Simulation summary

1. TiSe in P63/mmc, #194, +0.5% uniaxial strain along [0001]: HSE06 density of states within about 0.2 eV of the Fermi level 0.345 states/eV per atom, mean Fermi velocity 3.068 10⁵ m/s, energy relative to the unstrained cell 0.230 meV/atom, uniaxial stress, positive in tension 1.135 GPa
2. HfAsSb in P4/nmm, #129: HSE06 density of states within about 0.2 eV of the Fermi level 0.197 states/eV per atom
3. NiAs-type NbS in P63/mmc, -3% biaxial strain in the (10-10) plane: LAK density of states within about 0.2 eV of the Fermi level 0.633 states/eV per atom, mean Fermi velocity 5.449 10⁵ m/s, energy relative to the unstrained cell 27.59 meV/atom, mean in-plane stress, positive in tension -8.971 GPa
4. Ta4GaGeC2 in P-6m2, #187: WC density of states within about 0.2 eV of the Fermi level 0.365 states/eV per atom
5. Nb5Pt3 in Cmmm, #65: PBEsol density of states within about 0.2 eV of the Fermi level 0.738 states/eV per atom
6. ω-Zr in P6/mmm, #191: LDA density of states within about 0.2 eV of the Fermi level 0.982 states/eV per atom, mean Fermi velocity 3.398 10⁵ m/s
7. ZrAuCu2 in Pmm2, #25: HSEsol+SOC density of states within about 0.2 eV of the Fermi level 0.448 states/eV per atom, mean Fermi velocity 5.461 10⁵ m/s
8. CoPdSn2 in P-3m1, #164, on the lattice of CoCuSn2: HSE03+SOC density of states within about 0.2 eV of the Fermi level 0.440 states/eV per atom, mean Fermi velocity 7.921 10⁵ m/s
9. Cu3Au-type Ni3In, +2.4% uniaxial strain along [001]: PBEsol density of states within about 0.2 eV of the Fermi level 1.048 states/eV per atom, mean Fermi velocity 2.275 10⁵ m/s, spin polarisation near the Fermi level -46.10 %, largest spin moment on one atom 0.253 μB, energy relative to the unstrained cell 2.595 meV/atom, uniaxial stress, positive in tension 2.858 GPa
10. Mn2CoSn in F-43m: SCAN density of states within about 0.2 eV of the Fermi level 0.272 states/eV per atom, mean Fermi velocity 6.521 10⁵ m/s, spin polarisation near the Fermi level 25.44 %, largest spin moment on one atom 3.819 μB
11. MgHf3N4 in Pm-3m, #221: r²SCAN density of states within about 0.2 eV of the Fermi level 0.143 states/eV per atom
12. YPb2 in Cmcm, +0.75% biaxial strain in the (100) plane: PBEsol density of states within about 0.2 eV of the Fermi level 0.484 states/eV per atom, energy relative to the unstrained cell 0.869 meV/atom, mean in-plane stress, positive in tension 0.684 GPa
13. Mg3Au2Zn in P4/mmm, #123: LDA (VWN) density of states within about 0.2 eV of the Fermi level 0.278 states/eV per atom
14. HgSnS2 in R-3m: PBEsol density of states within about 0.2 eV of the Fermi level 0.185 states/eV per atom
15. Ti2NbCu6 in P6/mmm, #191: PBEsol density of states within about 0.2 eV of the Fermi level 0.528 states/eV per atom, shear modulus (Hill average) 74.05 GPa, Young's modulus (Hill average) 193.4 GPa, elastic constant C11 297.3 GPa, elastic constant C12 121.7 GPa, elastic constant C13 89.29 GPa
16. HfPdAgSn in F-43m, #216: MS-PBEl density of states within about 0.2 eV of the Fermi level 0.347 states/eV per atom, mean Fermi velocity 7.015 10⁵ m/s